Computed values

Ba2Au6Tl5In (space group Pm) / r2SCAN+D4 / V/N: 26 A^3/atom
Ga₂AlB₂P₅ (space group #160), uniaxially strained by -1% along [0001] / r²SCAN / effective mass of electrons: 0.44 m_0
Mg₂Mn₂S₃Se (space group #8), uniaxially strained by +2% along [001] / HSE06 / first-shell Mn bond distance (max.): 2.537 Å / avg. transverse strain εT: -0.658 %
TaNb₂Ni₂Al₇ (space group #8) / rMS-RPBEl / mean density of states in a window of roughly ±0.4 eV centred on EF: 0.596 states/eV per atom
KNaSrCaBr₆ (space group #146) / HSE06+BSE / BSE refractive index at 589 nm: 1.893
Hf₂CoCu₃Al₂ (space group #156), uniaxially strained by -0.8% along [112̄0] / r²SCAN / unit-cell edge length a: 4.131 Å / c-axis lattice parameter: 7.993 Å / density: 9.332 g/cm3 / nearest-neighbor distance averaged over all atoms: 2.502 Å / minimum first-shell coordination distance d_min of Cu: 2.466 Å / first-shell Cu bond distance (max.): 2.778 Å
CsPbI₃ (space group #63) / PBEsol / onset energy of strong light absorption (abs. coeff. 10/μm): 2.518 eV / 589 nm reflectivity: 22.87 % / refractive index at 589 nm: 2.833 / k at 589 nm: 0.003 / refractive index at 193 nm: 1.824 / k at 193 nm: 1.232; vs lab value: CsPbI3 (phase not stated): refractive index = 2.46 (at 435 nm)
CdAl₄Sb₄S (space group #160) / SevenNet-0 (machine-learned potential) / heat of formation: -0.3 eV/atom
KOsOCl₄ (space group #12) / MVS (remark: doubtful: the k-mesh, or the interpolation on it, may be too coarse) / total magnetic moment per atom: 0.1 μB per atom
UAu₂ (space group #65), ε_biax = +1% in the (001) plane / r²SCAN / total magnetic moment per atom: 0.0 μB per atom
Rh5RuAl6 (space group Cmmm) / MS0 / mean density of states in a window of roughly ±0.4 eV centred on EF: 0.151 states/eV per atom
Ti₆C₅O (space group #12) / SevenNet-0 (machine-learned potential) / shear modulus (VRH average): 154.3 GPa / Young's modulus E in the Hill approximation: 385.7 GPa / Poisson's ratio (Voigt–Reuss–Hill average): 0.250 / longitudinal acoustic velocity (polycrystalline average): 9.639 km s⁻¹ / transverse elastic wave velocity in the polycrystal: 5.564 km s⁻¹ / ΘD (elastic): 851.1 K
B20 CoSi (space group P213), -1% uniaxial strain along [111] / GFN1-xTB (tight binding) / energy relative to the unstrained structure: 0.665 meV per atom / tension-positive uniaxial stress: -1.853 GPa
Ru₆PtNi₂ (space group #164), pressurized to 6 GPa / PBEsol / calculated energy gap: 0.0 eV
Mn₃FeZn₂Al₂ (space group #69) / PBEsol / heat of formation: -0.1 eV/atom
MgLaYAl (space group #216) / HSE06 / calculated energy gap: 0.0 eV